Computed values

[r2SCAN+rVV10] KTi9Sn2Bi3 (C2/m, #12): maximum on-site magnetic moment = 0.94 μ_B, saturation magnetisation μ_0M_s = 0.00 T, abs((N_↑ − N_↓)/(N_↑ + N_↓)) at E_F = 0.00 %
[r²SCAN] HfNb3Mn4Fe2Si2 (Cm): maximum on-site magnetic moment = 2.28 μ_B, saturation magnetisation μ_0M_s = 0.01 T, abs((N_↑ − N_↓)/(N_↑ + N_↓)) at E_F = 2 %, energy by which FM order is favored over the best competing order = -28 meV per magnetic atom
[r²SCAN] BaV4C4 (Cmcm): maximum on-site magnetic moment = 0.06 μ_B, saturation magnetisation μ_0M_s = 0.00 T, abs((N_↑ − N_↓)/(N_↑ + N_↓)) at E_F = 0.00 %
[r²SCAN] Y2Ni9B (P6/mmm) (remark: the magnetic order is undecided): maximum on-site magnetic moment = 0.49 μ_B, saturation magnetisation μ_0M_s = 0.00 T, abs((N_↑ − N_↓)/(N_↑ + N_↓)) at E_F = 0.00 %, energy by which FM order is favored over the best competing order = -1 meV per magnetic atom
[r²SCAN] LiGdAg2Ir2(SO4)6 (Cc, #9) (remark: the magnetic order is undecided): maximum on-site magnetic moment = 6.88 μ_B, saturation magnetisation μ_0M_s = 0.18 T, energy by which FM order is favored over the best competing order = 0.0 meV per magnetic atom
[r²SCAN] Ti3O2 (R-3m, #166): maximum on-site magnetic moment = 0.79 μ_B, saturation magnetisation μ_0M_s = 0.00 T, abs((N_↑ − N_↓)/(N_↑ + N_↓)) at E_F = 0.00 %, energy by which FM order is favored over the best competing order = -49.4 meV per magnetic atom
[HSE] GdLu2H3O3 (P-6, #174) (remark: the magnetic order is undecided): maximum on-site magnetic moment = 6.85 μ_B, saturation magnetisation μ_0M_s = 0.00 T, energy by which FM order is favored over the best competing order = -1 meV per magnetic atom
[r2SCAN+U] LiMg7AlV6O15 (P1, #1): maximum on-site magnetic moment = 2.17 μ_B, saturation magnetisation μ_0M_s = 0.00 T, energy by which FM order is favored over the best competing order = -209 meV per magnetic atom
[r2SCAN+rVV10] MnSbS2Br (C2/m): maximum on-site magnetic moment = 4.38 μ_B, saturation magnetisation μ_0M_s = 0.00 T, energy by which FM order is favored over the best competing order = -28 meV per magnetic atom
[r²SCAN] BeAlVO4 (Pnma): maximum on-site magnetic moment = 1.42 μ_B, saturation magnetisation μ_0M_s = 0.00 T
[r²SCAN] Fe22GaB6 (Fm-3m, #225): maximum on-site magnetic moment = 3.10 μ_B, saturation magnetisation μ_0M_s = 2.09 T, abs((N_↑ − N_↓)/(N_↑ + N_↓)) at E_F = 44 %, energy by which FM order is favored over the best competing order = 85 meV per magnetic atom
[r²SCAN] Co27Ag20Ge25Si (P-62m) (remark: the magnetic order is undecided): maximum on-site magnetic moment = 1.66 μ_B, saturation magnetisation μ_0M_s = 0.00 T, abs((N_↑ − N_↓)/(N_↑ + N_↓)) at E_F = 0.00 %, energy by which FM order is favored over the best competing order = -1 meV per magnetic atom
[r²SCAN] Ba2ZnTaO6 (Fm-3m, #225): maximum on-site magnetic moment = 0.16 μ_B, saturation magnetisation μ_0M_s = 0.09 T, abs((N_↑ − N_↓)/(N_↑ + N_↓)) at E_F = 89 %, energy by which FM order is favored over the best competing order = 30 meV per magnetic atom
[r²SCAN] Sr21Gd2O24 (P2/m, #10) (remark: the magnetic order is undecided): maximum on-site magnetic moment = 6.84 μ_B, saturation magnetisation μ_0M_s = 0.20 T, energy by which FM order is favored over the best competing order = 0.0 meV per magnetic atom
[r2SCAN+D4] Hf2TiVTe2 (P4mm) (remark: the magnetic order is undecided): maximum on-site magnetic moment = 1.97 μ_B, saturation magnetisation μ_0M_s = 0.13 T, abs((N_↑ − N_↓)/(N_↑ + N_↓)) at E_F = 27 %, energy by which FM order is favored over the best competing order = 3 meV per magnetic atom
[r²SCAN] CuSc7O12 (R-3, #148) (remark: the magnetic order is undecided): maximum on-site magnetic moment = 1.03 μ_B, saturation magnetisation μ_0M_s = 0.10 T, energy by which FM order is favored over the best competing order = 0.0 meV per magnetic atom